Compound	Space group	Case	Theory	Remark	Result
atomic Si adsorbed on Al/Rh-terminated RhAl(110)	-	-	RPBE//rev-vdW-DF2	the same calculation in rev-vdW-DF2 missed its lab check	formation energy ΔEf with respect to gaseous SiH4 and H2 -0.15 eV
α-Al2O3	R-3c	Mg on Al's site next to interstitial H, charge 0, atom: O with 1 H at 1.00 Å, 3 Al at 1.90 to 2.16 Å and 1 Mg at 2.22 Å, 1.0 Å from the defect	r²SCAN	-	QTAIM atomic charge of O in the ground state -1.55 e; change in O Bader charge relative to the perfect crystal 0.12 e
gas-phase dissociative ionization e⁻ + Pd(allyl)F → Pd(allyl)⁺ + F + 2 e⁻	-	-	B2GP-PLYP-D3(BJ)//ωB97X-D3(BJ)	not checked against measurements	thermochemical onset at 0 K 10.74 eV
wurtzite GaN doped with 4.17% Lu on the cation sites	-	cell and ions relaxed to zero stress, one Ga46Lu2N48 SQS cell, single ferroelectric domain	r2SCAN+rVV10	-	clamped-ion piezoelectric stress constant e33 -0.87 C/m2; ionic contribution to the piezoelectric coefficient e33 1.74 C/m2; elastic constant C33 without internal-strain relaxation 448 GPa